DFT results

Calculations on the reaction N2H4* → 2 NH2* on Rh(111) precovered with 2.5 Me-amd per nm² (1.57 nm² cell, Me-amd: N,N'-dimethylacetamidinate) with RPBE//rev-vdW-DF2 (remark: not checked against measurements) yield a reaction energy for separately adsorbed reactants and products of -1.22 eV.
Calculations on the reaction Al(N(CH3)2)2(dmap)* → Al(N(CH3)2)(dmap)* + N(CH3)2* on Al-terminated Ni2Al3(10-11) (dmap: 1-dimethylamino-2-propoxide) with optB88-vdW//rev-vdW-DF2 (remark: this method puts whole depositions too far uphill) yield a reaction energy for separately adsorbed reactants and products of -0.42 eV.
Calculations on the etch step (*P)2(*PBr)GaBr → the surface without it + GaBr(g) (GaBr leaving; once the site has reacted with 1 Br2) on clean GaP(110) (simulation cell with a 1.25 nm² cross-section parallel to the surface) with HSE06-D3(BJ)//r²SCAN+rVV10 (remark: not checked against measurements; it's only for a move to another site) yield a ΔE_rxn (to adsorbed products) of 1.95 eV.
Calculations on the elementary step PtF₆* + H* → PtF₅* + HF* on Pt(111) with rev-vdW-DF2 (remark: this method puts whole depositions too far uphill) yield a reaction energy for separately adsorbed reactants and products of -0.76 eV.
Calculations on the reaction Ga-O-H* + Sn(NMe2)4 → Ga-O-Sn(NMe2)3* + HNMe2 (next cycle's ligand exchange; following O-H* + GaMe3 → O-GaMe2* + CH4 and then O-GaMe2* + H2O → O-GaMe(OH)* + CH4 and then O-GaMe(OH)* + H2O → O-Ga(OH)2* + CH4; the grafted Ga is bonded to one O and one OH of the surface) on α-cristobalite SiO₂(101) surface with 4.9 single silanol groups/nm² (calculated in a cell of 1.63 square nanometers) with r²SCAN+rVV10 (remark: not checked against measurements; the starting surface has a lower form) yield a ΔE from infinitely separated reactants to infinitely separated products of -1.46 eV, a reaction energy ΔE from non-interacting reactants to adsorbed products, desorption not included of -2.73 eV and a ΔE for desorption of the volatile product of 1.27 eV.
With rev-vdW-DF2, we obtain for the elementary step CH₂CHCH* + O* → CHCHCH* + OH* on Ir(100) (remark: not checked against measurements) a reaction energy for separately adsorbed reactants and products of -0.59 eV.
Calculations on the reaction Al(Me-amd)I2* → AlI2* + Me-amd* on Al/Cu-terminated θ-CuAl2(101) (Me-amd: N,N'-dimethylacetamidinate) with optB88-vdW//rev-vdW-DF2 (remark: this method puts whole depositions too far uphill) yield a reaction energy for separately adsorbed reactants and products of 0.40 eV.
Calculations on the reaction SiH3CH3* → SiH2CH3* + H* on Si-terminated C54-TiSi2(111) precovered with 3.7 N(CH3)2 per nm² (1.36 nm² cell) with RPBE//rev-vdW-DF2 (remark: not checked against measurements) yield a reaction energy for separately adsorbed reactants and products of 0.56 eV.